Crystal	Space group	System	Theory	Remark	Result
CoSi	P2₁3, No. 198	free-standing 1.75 nm thick (100) film, 32 atomic layers, both faces Co/Si-terminated and cut 0.87 Å above the next Co/Si layer	r2SCAN	not checked against measurements; magnetic here, unlike the bulk, perhaps spuriously	excess energy over the bulk crystal (0 K) 0.153 eV/atom; excess energy per nominal surface area (0 K) 2.04 J/m²
single Cl-for-S substitution in a freestanding 2H-MoS₂ monolayer strained in plane to εxx = εyy = −2%	-	-	HSE06	a lower bound, as the guest's own compounds aren't counted; not checked against measurements	formation energy when neutral (Mo-rich, with Cl from Cl2 gas) -0.05 eV; formation energy when neutral (S-rich, with Cl from Cl2 gas) 1.39 eV
lone lithium adatom on suspended monolayer 1H-WS₂ with one W vacancy and its entire first S coordination shell of six atoms also vacant	-	-	rev-vdW-DF2 on r2SCAN+rVV10 geometries	the same calculation in r2SCAN+rVV10 missed its lab check; the empty opening is metastable	binding energy (at its deepest site, against the free atom, positive if bound) 3.48 eV; energy relative to the free atom (at the transition state for passing through) -3.47 eV; energy relative to an adatom on the pristine sheet (at its deepest site) -2.19 eV; energy relative to an adatom on the pristine sheet (at the transition state for passing through) -2.18 eV
rutile TiO2	P42/mnm	Al on Ti's site next to a vacancy of O, charge +2, spin 1/2, about C1 symmetry, nucleus: Al with 5 O at 1.77 to 1.92 Å, part of the defect, 1.92 Å from the atom with the most spin	HSE06	-	quadrupole coupling eQVzz/h of ²⁷Al 7.38 MHz; field-gradient asymmetry η 0.86; net spin on the atom (in its Voronoi cell) -0.009 electrons; net s spin on the atom (in its PAW sphere) -0.002 electrons; net p spin on the atom (in its PAW sphere) -0.005 electrons; net d spin on the atom (in its PAW sphere) -0.002 electrons
gas-phase ligand exchange Ir(acac)(CO)2 + AlH3 → IrH(CO)2 + AlH2(acac)	-	acac: acetylacetonate	ωB97M-V//ωB97X-D3(BJ)	not checked against measurements; part of the path wasn't followed, so the barrier may be higher	transition-state enthalpy at 298 K (relative to the separated reactants, singlet path, step 1 of 2) -61.9 kJ/mol
gas-phase reaction Zr(NEtMe)4 + HF → ZrF(NEtMe)3 + HNEtMe	-	-	transition-state theory on PBE0-D3(BJ)	not checked against measurements; the reactants first form a complex; the barrier from the reactants' complex may be much higher	log10 of the rate per molecule in s⁻¹ under 100 Pa of the co-reactant (300 °C) 6.4; log10 of the rate per molecule in s⁻¹ under 100 Pa of the co-reactant (400 °C) 5.7
amorphous InGaZnO4 (cooled at 270 K/ps)	-	12 non-hydroxyl O atoms (those within 4 Å of the defect) at interstitial H (charge +1; as a hydroxyl; nearest metals Ga at 2.4 Å, Zn at 2.5 Å, Zn at 2.6 Å, In at 2.9 Å and Zn at 2.9 Å)	r2SCAN	not checked against measurements; a learned potential made the glass; includes a lasting rearrangement of the glass; without the cell's charged background, about 0.2 eV higher per unit of positive charge	mean initial-state O 1s binding-energy shift (relative to the same atoms without the defect) 0.08 eV
Al(NMe2)3 adsorbed on bare cubic TaN(100), distorted	-	coverage 0.65 per nm², intact	r2SCAN+rVV10	this method missed its lab check; the thin slab distorts; counts from the monomer, though the vapour can be largely dimers; the surface is metastable, as it has a lower form	adsorption energy (negative if bound) -4.11 eV
amorphous Al₂O₃ with 7.2 OH/nm²	-	reaction MoF6 → MoF5* + F* at a full inhibitor layer of ethanol (bound by EtOH + OH* → C2H5O* + H2O; 5.4 per nm²), 1.11 nm² cell, gas at 10 Pa	transition-state theory on HSE06-D3(BJ)//r2SCAN+rVV10	not checked against measurements; one patch of a glass that a learned potential made; the slab has a lower form; with estimated vibrations	log10 of the rate constant of the reaction from the adsorbed state in s⁻¹ (400 °C) 3.7
Se + Rb system (two neutral atoms in free space)	-	lowest electronic state found, head-on collision, by centre-of-mass energy	scalar-relativistic LDA	not checked against measurements	distance of closest approach (at 1 eV) 2.022 Å; distance of closest approach (at 3 eV) 1.909 Å; distance of closest approach (at 10 eV) 1.687 Å; distance of closest approach (at 30 eV) 1.417 Å; distance of closest approach (at 100 eV) 1.119 Å; distance of closest approach (at 300 eV) 0.852 Å
atomic H adsorbed on Si-terminated tetragonal MoSi2(112) precovered with 16.9 Si per nm²	-	1.24 nm² cell	rev-vdW-DF2	the surface itself rearranges; the layer rearranges into a lower form than its reference; the layer has a lower arrangement that the search missed	shortest bond from adsorbate H to surface Si 1.50 Å
amorphous Si:H at 10 at.% H concentration (cell composition H₁₂Si₁₀₈)	-	reaction Si-H + H2 → Si-H + H2 of one molecule with one Si-H bond, at one 1.5 Å bond picked for a low product, with the attacked Si bonded to 1 H and 3 Si, and the leaving H to 1 Si, at the transition state	r2SCAN+rVV10	a learned potential made the glass; other bonds change too	imaginary wavenumber with the rest of the glass held still 1420 cm-1; distance from the attacked Si to the leaving H 1.74 Å; distance from the attacked Si to the molecule's attacking H 1.74 Å; distance from the molecule's attacking H to the transferred H 0.97 Å; distance from the leaving H to the transferred H 1.17 Å